According to r²SCAN, Mo on In's site next to N on O's site in bixbyite In2O3 (Ia-3) (charge +2, on the In site with 6 O at 2.13 to 2.23 Å) has a QTAIM charge of a single O atom 3.2 Å away from the defect centre of -1.28 e, a QTAIM charge of a single O atom 3.5 Å away from the defect centre of -1.27 e, an O Bader charge averaged over 3 atoms located 3.6 Å from the center of the defect of -1.28 e, an O Bader charge averaged over 2 atoms located 3.7 Å from the center of the defect of -1.27 e, a QTAIM charge of a single In atom 3.7 Å away from the defect centre of 1.93 e and a QTAIM charge of a single In atom 3.9 Å away from the defect centre of 1.93 e.
At the r²SCAN on r²SCAN+rVV10 geometries level, an O atom (bonded to H and O, and to Al of the surface) of intact adsorbed H2O2 on amorphous Al2O3 surface at a coverage of 7.2 F atoms per nm² (surface coverage 0.90 nm⁻²) (remark: one small patch, and a learned potential made the glass; the surface is metastable, as it has a lower form; a bond of the surface opens) shows a Bader charge on O in the ground state of -0.77 e.
According to r²SCAN on r²SCAN+rVV10 geometries, an O atom (in OH; bonded to H, and to As of the surface; donating an H bond to O) of reacted H2O2 (split into OH (on As) and OH (on Ga)) on pristine In0.5Ga0.5As(110) (surface coverage 0.69 nm⁻²) (remark: the alloy is an ordered stand-in; other products may be lower) has a Bader charge on O in the ground state of -1.21 e, a Bader atomic charge q(O) in the core-hole final state, hole charge counted of -0.76 e and an increase in the adsorbate's Bader electron population with the core hole (an overestimate of the charge transfer) of 0.45.
According to r²SCAN, Sn on Ga's site next to interstitial H in beta-Ga2O3 (C2/m) (charge 0, on the Ga site with 6 O at 1.94 to 2.07 Å, atom: O with 2 Ga at 1.86 Å and 1 Sn at 2.03 Å, 2.0 Å from the defect) has a ground-state Bader charge of O of -1.30 e and a defect-induced change in the Bader charge on oxygen of 0.00 e.
According to r²SCAN, La replacing Hf neighboring an O vacancy (La_Hf–V_O) in monoclinic hafnium oxide (P2_1/c, No. 14) (defect charge -1, O site with CN = 3, host d(O–Hf) = 2.04–2.14 Å) (remark: the vacancy's electrons may be shared out unevenly) has a QTAIM charge of a single O atom 4.9 Å away from the defect centre of -1.29 e.
According to r²SCAN, an O interstitial defect (O_i) in niobium disilicide (NbSi2) (P6_222, No. 180) (energetically preferred site, O with 2 neighboring Si) has a net Bader charge of oxygen of -1.72 e and a Bader atomic volume of oxygen of 9.9 Å³.
According to r²SCAN, P replacing Si neighboring Ti replacing Hf (P_Si–Ti_Hf) in hafnon (hafnium silicate) (charge +1, atom: O with 1 P at 1.53 Å, 1 Hf at 2.18 Å and 1 Ti at 2.43 Å, 1.5 Å from the defect) has a ground-state Bader charge of O of -1.47 e and a defect-induced change in the Bader charge on oxygen of 0.01 e.
At the r²SCAN level, an excess oxygen atom in a-TiB2 (in one cell, at the highest saddle of the easiest endless path, with nearby atoms B 1.36, Ti 1.90, Ti 2.04, Ti 2.40 Å away) (remark: a learned potential made the glass) shows a QTAIM charge on O of -1.53 e, an O partial volume (approx.) of 9.5 Å³ and a max. host atom displacement (B moves most) of 1.51 Å.
At the r²SCAN on r²SCAN+rVV10 geometries level, a surface O atom (bonded to Si, and to W of the adsorbate; 0.1 Å below the adsorbate-free surface's top heavy atom; one of 2 alike) beside the adsorbed product of the step O-H* + O-WF5* → (O)2WF4* + HF (earlier: WF6 binds at O-H and loses F as HF) on α-cristobalite SiO2(101) surface with 4.9 single silanol groups per nm² (surface coverage 0.61 nm⁻²) (remark: the product may have lower forms) shows a Bader charge on O in the ground state of -1.29 e, a Bader atomic charge q(O) in the core-hole final state, hole charge counted of -0.79 e and a full span of initial-state O 1s XPS shifts within the set of like atoms (highest − lowest) of 0.05 eV.
According to r²SCAN on r²SCAN+rVV10 geometries, a surface O atom (bonded to 2 Zr, and to C of the adsorbate; level with the adsorbate-free surface's top heavy atom) beside intact adsorbed dicobalt hexacarbonyl tert-butylacetylene on pristine monoclinic ZrO2(-111) (surface coverage 0.75 nm⁻²) (remark: at best metastable, as a reacted form is lower; less sure, as electrons probably drifted into a level that the hole pulls down) has a Bader atomic charge q(O) in the core-hole final state, hole charge counted of -0.79 e.
At the r²SCAN level, C replacing O neighboring Sc replacing Hf (C_O–Sc_Hf) in ordered Hf0.5Zr0.5O2 (Pc, No. 7) (polar orthorhombic phase, Hf and Zr in alternate (001) planes, charge -1, on the O site with 2 Hf at 2.04 to 2.13 Å and 1 Zr at 2.17 Å, atom: O with 1 C at 1.53 Å, 1 Sc at 2.07 Å, 1 Zr at 2.11 Å and 1 Hf at 2.77 Å, 1.5 Å from the defect) shows a ground-state Bader charge of O of -1.20 e and a defect-induced change in the Bader charge on oxygen of 0.12 e.
According to r²SCAN, F replacing O neighboring a Sc vacancy (F_O–V_Sc) in cubic scandium oxide (-2 charge state, on the 6-fold coordinated Sc site (Sc–O = 2.12 Å)) has an O Bader charge averaged over 2 atoms located 3.4 Å from the center of the defect of -1.38 e, a QTAIM charge of a single O atom 3.5 Å away from the defect centre of -1.31 e, a QTAIM charge of a single Sc atom 3.5 Å away from the defect centre of 2.06 e and a Sc Bader charge averaged over 2 atoms located 4.1 Å from the center of the defect of 2.06 e.
According to r²SCAN, an excess oxygen atom in a-TaB2 (in one cell, at the highest saddle of the easiest endless path, with nearby atoms Ta 1.86, Ta 1.95, B 2.19 Å away) (remark: a learned potential made the glass) has a QTAIM charge on O of -1.16 e, an O partial volume (approx.) of 13.6 Å³ and a max. host atom displacement (B moves most) of 1.26 Å.
At the r²SCAN on r²SCAN+rVV10 geometries level, a surface O atom (bonded to 3 La, and to Si of the adsorbate; 0.1 Å below the adsorbate-free surface's top heavy atom) beside reacted SiH2I2 (split into H2ISi (on O) and I (on La)) on La2O3(0001) (hexagonal, hydroxylated, 10.0 OH/nm²) (surface coverage 0.83 nm⁻²) (remark: one of several forms of this termination; the surface is metastable, as it has a lower form; other products may be lower; a little less sure, as it converged slowly) shows a Bader atomic charge q(O) in the core-hole final state, hole charge counted of -0.90 e.
According to r²SCAN on r²SCAN+rVV10 geometries, an O atom (bonded to N of the surface) of reacted O3 (split into O (on N) and O2 (on Si)) on amorphous Si3N4 terminated with 4.3 F and 4.3 NH per nm² (surface coverage 0.86 nm⁻²) (remark: one small patch, and a learned potential made the glass; the surface is metastable, as it has a lower form; other products may be lower) has a Bader charge on O in the ground state of -0.35 e.
At the r²SCAN on r²SCAN+rVV10 geometries level, an O atom (in a molecule with no bond to the surface; bonded to 3 H; donating 3 H bonds to O) of intact adsorbed H2O on AlN(0001), with OH on three in four of the top Al atoms and H2O on the rest (coverage 1.00 per nm²) (remark: the slab has an unscreened polarization field; the surface is metastable, as it has a lower form) shows a Bader charge on O in the ground state of -1.32 e, a Bader atomic charge q(O) in the core-hole final state, hole charge counted of -0.78 e and an increase in the adsorbate's Bader electron population with the core hole (an overestimate of the charge transfer) of 0.26.